1. RbCuMnS2 (rubidium copper manganese sulfide) (I-4m2, no. 119): HLE17 largest local spin magnetic moment μ_spin 4.423 μ_B
2. HoTlS2 (holmium thallium sulfide) (R-3m, no. 166): DFT-HSE06 (remark: not the ground state) largest local spin magnetic moment μ_spin 3.997 μ_B
3. ruthenium(III) iodide (P-31m, no. 162), isolated sheet, 2 layers: HSE06+D3(BJ) largest local spin magnetic moment μ_spin 0.848 μ_B
4. NbFe2In intermetallic (Fm-3m, no. 225), (110) slab, 8.6 Å film: DFT-HSE06 largest local spin magnetic moment μ_spin 3.203 μ_B
5. Cs2NaTiBr6 (cesium sodium titanium bromide), (110) thin film, about 8 Å thick: DFT-r2SCAN largest local spin magnetic moment μ_spin 0.899 μ_B
6. RhCo3Al4 intermetallic (P4/mmm, no. 123), neutral Co vacancy (site 1 of 2), 32-atom cell: DFT-PBEsol largest local spin magnetic moment μ_spin 0.186 μ_B
7. Sr2ZrMnO6 (strontium zirconium manganese oxide) (Fm-3m, no. 225): DD-RSH-CAM (remark: not the ground state) largest local spin magnetic moment μ_spin 3.148 μ_B
8. Ca5MnSe6 (calcium manganese selenide) (C2/m, no. 12): DFT-PBEsol largest local spin magnetic moment μ_spin 4.465 μ_B
9. MnNi3 intermetallic (P6_3/mmc, no. 194), (0001) slab, 4.0 Å film: AM05 largest local spin magnetic moment μ_spin 3.652 μ_B
10. FeNaGe2O6 pyroxene(001) surface, 10.5 Å film: DFT-HSE06 (remark: not the ground state) largest local spin magnetic moment μ_spin 4.098 μ_B
11. Ca2MnBr6 (C2/m), sheet, 2 layers: r2SCAN+rVV10 largest local spin magnetic moment μ_spin 4.623 μ_B
12. HfTiV2O8 (Pm): DFT-r2SCAN largest local spin magnetic moment μ_spin 1.049 μ_B, E_mix (ref. TiVO4 and HfVO4, both Pmc21) -0.656 meV/atom
13. RbCoBiCl6 (rubidium cobalt bismuth chloride) (P312, no. 149): DFT-HSE06 largest local spin magnetic moment μ_spin 2.739 μ_B
14. CrAlSe3 (chromium aluminum selenide) (Cmc2_1, no. 36): rVV10 largest local spin magnetic moment μ_spin 2.942 μ_B
15. Rb2PtTe2 (rubidium platinum telluride) (C2/m, no. 12), Pt-site Li, 1 in 7: r2SCAN+rVV10 largest local spin magnetic moment μ_spin 0.080 μ_B
16. Ti4SnTe8 (F-43m), (001) surface, 5.6 Å film: DFT-PBEsol largest local spin magnetic moment μ_spin 0.000 μ_B
17. CdCo2F6 (cadmium cobalt fluoride) (P-31m, no. 162): DFT-r2SCAN largest local spin magnetic moment μ_spin 2.695 μ_B
18. potassium tetrafluoromanganate(III) (P2_1/c, no. 14), (010) slab, 3.8 Å film: BEEF-vdW largest local spin magnetic moment μ_spin 3.627 μ_B
19. molybdenum dioxide(311) surface (Fm-3m, no. 225), 8.9 Å film: r2SCAN+D3(BJ)-ATM largest local spin magnetic moment μ_spin 1.426 μ_B
20. LiVSi2O6 (C2/c), (001) surface, 9.9 Å film: r2SCAN+D3(BJ) largest local spin magnetic moment μ_spin 1.595 μ_B
21. SrBaSe2O6 (R-3, no. 148), neutral H interstitial, 30-atom cell: DFT-HSE06 (remark: doubtful: differences from other cells or methods may come from unequal k-meshes, smearings or other settings) largest local spin magnetic moment μ_spin 0.171 μ_B
22. Cu2MoO5 (copper molybdenum oxide) (C2/m, no. 12): DFT-r2SCAN largest local spin magnetic moment μ_spin 0.663 μ_B
23. 1T-vanadium diselenide (P-3m1, no. 164): HSE06+D3(BJ) largest local spin magnetic moment μ_spin 1.379 μ_B
24. MoVNbHfO6 (R3, no. 146): SCAN+rVV10 largest local spin magnetic moment μ_spin 2.294 μ_B